At the r2SCAN level, a Ga atom (bonded to 4 O at 1.81 to 1.88 Å) in amorphous indium-gallium oxide (1:1 In:Ga) (defect-free, quenched sample 5) (remark: such values missed their lab check; a learned potential made the glass; the sign means little, as η is near 1) shows a C_Q (e²qQ/h) of ⁷¹Ga of 13.6 MHz and an electric field gradient asymmetry parameter of 0.97. At the HSE06 level, Mo_i in ZnMgSe2 (P-4m2, tetragonal) (an ordered alloy) shows a shortest Mo–Se separation, defect charge +3 of 2.69 Å, a shortest Mo–Se separation, defect charge +2 of 2.64 Å, a shortest Mo–Zn separation, defect charge +1 of 2.60 Å, a shortest Mo–Zn separation, defect charge 0 of 2.57 Å and a shortest Mo–Zn separation, defect charge -1 of 2.52 Å. According to HSE06, the nitrogen vacancy with an added oxygen atom near the interface of Al2SiO5 deposited on GaN(0001) (1.5 Å into the GaN from interface 1, the Ga face, (0001), of GaN against Al2SiO5) (remark: one site in one model; the defect moves or rebonds away from this site; not checked against measurements) has a binding energy of O relative to a free O atom (positive if bound), charge state +1 before and after binding of 7.25 eV. At the HSE06 level, N at the O site near the SiO2-on-Al0.25Ga0.75N polar-face interfaces (5.5 Å into the amorphous SiO2 from interface 2, the N face, (000-1), of Al0.25Ga0.75N against SiO2, at a site bonded to 2 Si) (remark: one site in one model) shows a net spin polarization N↑ − N↓ in charge state +3 of 0.00 μB, a shortest interatomic distance from the N atom to a bonded neighbour, O, charge state +3 of 1.191 Å and an IAO-based partial atomic charge on N at total charge +3 of -0.11 e. At the r²SCAN+rVV10//rev-vdW-DF2 level, cyclo[CH2CH2CH2CHCH2CH2CHCH] on the Al/Cu-terminated θ-CuAl2(101) surface (remark: the same calculation in rev-vdW-DF2 missed its lab check) shows an E_form using CH4 gas and H2 gas as references of 7.41 eV. According to LAK on r²SCAN geometries, Mn-doped ZnO (P63mc, 1.39% of Zn sites substituted, 5.9×10²⁰ cm⁻³) (periodic array of neutral dopants, at the undoped r2SCAN lattice, no spin-orbit coupling) (remark: not checked against measurements) has a VBM shift upon doping, with host-core alignment of -0.031 eV, a band-unfolding weight of the VBM state of 90 %, a Mn-projected weight of the valence-band edge of 0.9 %, an Ev(minority spin) − Ev(majority spin) of 0.029 eV, a ΔE_CBM (doped minus undoped, host cores aligned) of 0.017 eV and a spectral weight PKm(k) of the conduction band edge state of 100 %. At the DD-PBE0 on HSE06 geometries level, Be_Ga-Be_Ga in GaN (charge -1, spin 1/2, about Cs symmetry, nucleus: Ga with 4 N at 1.93 to 1.96 Å, 1.94 Å from the atom with the most spin, mean of 2 alike) (remark: the isotropic part lacks core polarization) shows an isotropic hyperfine parameter a(⁶⁹Ga) of -103 MHz and a dipolar hyperfine coupling T(⁶⁹Ga) (A∥ = A_iso + 2T) of 1.36 MHz. According to optB88-vdW//rev-vdW-DF2, SiBrCH3(ads) → SiCH3(ads) + Br(ads) on the W(110) surface (remark: the same calculation in rev-vdW-DF2 missed its lab check; no saddle, as the path falls straight to the products) has an E_max(proposed path) − E(adsorbed reactant) of 0.09 eV.